Computed values

TiReS2Se2 (P-6m2) (-1.5% biaxial strain in the (0001) plane) was studied in LAK, where its density of states N(E) averaged over approximately EF ± 0.2 eV equals 0.466 states/eV per atom and its spin polarisation in the vicinity of the Fermi level equals 95.82 %.
Within revTPSS, Mn3Co3Sn2 (#115) is found to have a density of states N(E) averaged over approximately EF ± 0.2 eV of 0.877 states/eV per atom, a spin polarisation in the vicinity of the Fermi level of -70.19 % and a maximum site-projected spin moment of 3.088 Bohr magnetons.
Within DFT (PBEsol), Al2W3 (C2/m) is found to have a density of states N(E) averaged over approximately EF ± 0.2 eV of 0.397 states/eV per atom.
Within r²SCAN+rVV10, PtNi3Si4 (R3) is found to have a density of states N(E) averaged over approximately EF ± 0.2 eV of 0.351 states/eV per atom.
SrZn2Ge2 (#139) (at 0.5 GPa) was studied in DFT (PBE), where its density of states N(E) averaged over approximately EF ± 0.2 eV equals 0.239 states/eV per atom.
Within DFT (PBEsol), TaNbC2 (R-3m) (+2.25% biaxial strain in the (0001) plane) is found to have a density of states N(E) averaged over approximately EF ± 0.2 eV of 0.337 states/eV per atom, a Fermi-surface average of vF of 7.392 10⁵ m/s, an elastic strain energy of 21.39 meV/atom and an average in-plane stress (σxx + σyy)/2 (tensile > 0) of 13.41 GPa.
RuCoSi4 (#166) (at 4 GPa) was studied in DFT (PBE), where its density of states N(E) averaged over approximately EF ± 0.2 eV equals 0.350 states/eV per atom.
Ta2Nb3C5 (Immm) (+0.75% uniaxial strain along [100]) was studied in DFT (PBEsol), where its density of states N(E) averaged over approximately EF ± 0.2 eV equals 0.340 states/eV per atom, its elastic strain energy equals 0.972 meV/atom and its axial stress under uniaxial loading (tensile positive) equals 3.917 GPa.
BiP3Se2Te4 (Imm2) (at 2 GPa) was studied in DFT (r2SCAN), where its density of states N(E) averaged over approximately EF ± 0.2 eV equals 0.515 states/eV per atom.
Hf2Zr2C3N (#166) (+2.4% isotropic strain within the (0001) plane) was studied in DFT (r2SCAN), where its density of states N(E) averaged over approximately EF ± 0.2 eV equals 0.149 states/eV per atom.
Within DFT (LDA), CoNi3GeSi3 (Pm) (+3% biaxial strain in the (010) plane, other dimensions held) is found to have a density of states N(E) averaged over approximately EF ± 0.2 eV of 0.308 states/eV per atom, an elastic strain energy of 25.22 meV/atom and an average in-plane stress (σxx + σyy)/2 (tensile > 0) of 10.73 GPa.
WMo4As4P (#8) was studied in DFT (PBEsol), where its density of states N(E) averaged over approximately EF ± 0.2 eV equals 0.442 states/eV per atom.
IrCoGeSi (#4) (+2% uniaxial deformation along [001]) was studied in DFT (LDA) (remark: doubtful: the average over energy may be far from the value at the Fermi level itself, and can even change the other way), where its density of states N(E) averaged over approximately EF ± 0.2 eV equals 0.342 states/eV per atom.
B2 CoAl (in the unit cell of CoFe) was studied in DFT (PBE), where its density of states N(E) averaged over approximately EF ± 0.2 eV equals 0.418 states/eV per atom, its Fermi-surface average of vF equals 2.847 10⁵ m/s, its polycrystalline shear modulus in the Voigt-Reuss-Hill approximation equals 116.8 GPa, its VRH-averaged elastic modulus E equals 289.6 GPa, its C11 equals 298.8 GPa and its C12 equals 128.6 GPa. Experimentally, unstrained CoAl (B2, Pm-3m) has a Young's modulus of 294 GPa.
Within DFT (PBEsol), PbSi (#156) is found to have a density of states N(E) averaged over approximately EF ± 0.2 eV of 0.384 states/eV per atom.
Within DFT (r2SCAN), TiCr2MoN4 (#25) is found to have a density of states N(E) averaged over approximately EF ± 0.2 eV of 0.360 states/eV per atom, a spin polarisation in the vicinity of the Fermi level of 16.61 % and a maximum site-projected spin moment of 0.828 Bohr magnetons.